Simulation summary

Q: What does r²SCAN give for MgPPt2 (space group Pnma)?
A: The resistivity times mean free path along worst axis is 85.2 ×10⁻¹⁶ Ω m².

Task: estimate the r²SCAN result for Ca3CuIn3Sn2 (space group P-62m).
Answer: plasma frequency 3.23 eV, rms Fermi velocity 6.87 ×10⁵ m/s, resistivity times mean free path 34.1 ×10⁻¹⁶ Ω m², lowest plasma frequency 3.06 eV, highest plasma frequency 3.54 eV and resistivity times mean free path along best axis 26.1 ×10⁻¹⁶ Ω m²